First-principles data

formula; symmetry; case; theory; formation energy with Fermi level in mid gap [eV]
magnesium cadmium zinc telluride MgCd2ZnTe4; I-4; Li incorporated on the Cd sublattice, Wyckoff position 2c at (0, 0.5, 0.25), growth conditions giving the defect its lowest formation energy; r2SCAN+rVV10 with HSE06 band edges; 0.12
O7SeTe2; Pmn21; F incorporated on the O sublattice, 2a site at x = 0, y = 0.1, z = 0.13, in equilibrium with the competing phases the host would decompose into; r2SCAN+rVV10 with HSE06 band edges; 0.13